Calculated properties

alpha-Al2O3 (space group R-3c), calcium-zirconium pair (Ca_Al–Zr_Al), charge -1, spin 1/2, about C3 symmetry, nucleus: O with 3 Al at 1.82 to 1.97 Å and 1 Zr at 2.08 Å, 2.08 Å from the atom with the most spin, mean of 3 alike by PBEsol on HSE06 geometries -> Fermi contact hyperfine coupling a_iso of ¹⁷O 1.87 MHz, axial component of the ¹⁷O hyperfine tensor, (A∥ − A_iso)/2 -2.86 MHz, net spin within the atom's Voronoi cell 0.038 electrons
alpha-quartz SiO2 (space group P3221), N on O's site next to interstitial Li, charge -1, spin 1/2, about C1 symmetry, nucleus: O with 2 Si at 1.62 to 1.71 Å, 1.71 Å from the atom with the most spin by PBEsol on HSE06 geometries (remark: this charge is never the stable one) -> Fermi contact hyperfine coupling a_iso of ¹⁷O -116 MHz, axial component of the ¹⁷O hyperfine tensor, (A∥ − A_iso)/2 -21.4 MHz, oxygen-17 quadrupole coupling constant (QCC) -3.56 MHz, net spin within the atom's Voronoi cell 0.144 electrons
HfO2 (space group Pca21), C on O's site next to Si on Hf's site, charge -1, spin 1/2, on the O site with 4 Hf at a mean 2.18 Å, about C1 symmetry, nucleus: O with 3 Hf at 2.03 to 2.10 Å, 2.48 Å from the atom with the most spin by PBEsol on HSE06 geometries (remark: this charge is never the stable one; the electron may be partly the host's own) -> Fermi contact hyperfine coupling a_iso of ¹⁷O -36.6 MHz, axial component of the ¹⁷O hyperfine tensor, (A∥ − A_iso)/2 -11.2 MHz, oxygen-17 quadrupole coupling constant (QCC) -1.00 MHz, net spin within the atom's Voronoi cell 0.077 electrons
ordered Hf0.5Zr0.5O2 (space group Pc), tungsten-oxygen pair (W_Hf–O_i), polar orthorhombic phase, Hf and Zr in alternate (001) planes, charge -1, spin 1/2, about C1 symmetry, nucleus: O with 1 W at 1.97 Å, 1 Hf at 2.07 Å and 1 Zr at 2.28 Å, 1.97 Å from the atom with the most spin by DD-PBE0 on HSE06 geometries -> Fermi contact hyperfine coupling a_iso of ¹⁷O 2.56 MHz, axial component of the ¹⁷O hyperfine tensor, (A∥ − A_iso)/2 -5.65 MHz, oxygen-17 quadrupole coupling constant (QCC) -2.40 MHz, net spin within the atom's Voronoi cell 0.041 electrons
MgO, scandium-scandium pair (Sc_Mg–Sc_Mg), charge 0, spin 1, about D2h symmetry, nucleus: O with 6 Mg at 2.06 to 2.11 Å, 4.77 Å from the atom with the most spin, mean of 4 alike by HSE06 -> Fermi contact hyperfine coupling a_iso of ¹⁷O -0.39 MHz, axial component of the ¹⁷O hyperfine tensor, (A∥ − A_iso)/2 -0.07 MHz, oxygen-17 quadrupole coupling constant (QCC) 0.15 MHz, η_EFG 0.16, net spin within the atom's Voronoi cell 0.000 electrons
monoclinic ZrO2 (space group P21/c), cadmium incorporated on the zirconium sublattice, charge -1, spin 1/2, about C1 symmetry, nucleus: O with 2 Zr at 2.10 to 2.15 Å, 1 O at 2.39 Å and 1 Cd at 2.48 Å, with the most spin by r2SCAN on HSE06 geometries (remark: this charge is never the stable one; in a test radical the isotropic part was over 25% off the all-electron value) -> Fermi contact hyperfine coupling a_iso of ¹⁷O -80.6 MHz, axial component of the ¹⁷O hyperfine tensor, (A∥ − A_iso)/2 -100 MHz
β-Ga2O3 (space group C2/m), Os on Ga's site, charge +2, spin 3/2, on the Ga site with 6 O at a mean 2.00 Å, about Cs symmetry, nucleus: O with 2 Ga at 1.89 Å and 1 Os at 1.94 Å, 1.94 Å from the atom with the most spin by PBEsol on HSE06 geometries -> Fermi contact hyperfine coupling a_iso of ¹⁷O -1.99 MHz, axial component of the ¹⁷O hyperfine tensor, (A∥ − A_iso)/2 -5.67 MHz, oxygen-17 quadrupole coupling constant (QCC) 5.58 MHz, net spin within the atom's Voronoi cell 0.170 electrons
c-In2O3, gallium-nitrogen pair (Ga_In–N_O), charge +2, spin 1/2, on the In site with 6 O at a mean 2.19 Å, about C1 symmetry, nucleus: O with 1 N at 1.36 Å and 2 In at 2.26 to 2.34 Å, 1.36 Å from the atom with the most spin by HSE06 -> Fermi contact hyperfine coupling a_iso of ¹⁷O -21.9 MHz, axial component of the ¹⁷O hyperfine tensor, (A∥ − A_iso)/2 -38.2 MHz, oxygen-17 quadrupole coupling constant (QCC) -11.4 MHz, η_EFG 0.89, net spin within the atom's Voronoi cell 0.212 electrons, spin-up minus spin-down s occupation in the atom's PAW sphere 0.004 electrons
monoclinic InGaZnO4 (space group P2/m), rhenium incorporated on the gallium sublattice, Ga and Zn ordered in rows, charge +2, spin 1, about Cs symmetry, nucleus: O with 1 Re at 1.96 Å and 3 In at 2.25 to 2.31 Å, 1.96 Å from the atom with the most spin by r2SCAN on HSE06 geometries (remark: in a test radical the isotropic part was over 25% off the all-electron value) -> Fermi contact hyperfine coupling a_iso of ¹⁷O -8.00 MHz, axial component of the ¹⁷O hyperfine tensor, (A∥ − A_iso)/2 4.33 MHz
cubic Y2O3 (space group Ia-3), zirconium-zirconium pair (Zr_Y–Zr_Y), charge -1, spin 1/2, on the Y site with 6 O at a mean 2.28 Å and the Y site with 6 O at a mean 2.28 Å, about C1 symmetry, nucleus: O with 4 Y at 2.23 to 2.31 Å, 4.07 Å from the atom with the most spin by r2SCAN on HSE06 geometries (remark: in a test radical the isotropic part was over 25% off the all-electron value) -> Fermi contact hyperfine coupling a_iso of ¹⁷O -10.0 MHz, axial component of the ¹⁷O hyperfine tensor, (A∥ − A_iso)/2 -2.46 MHz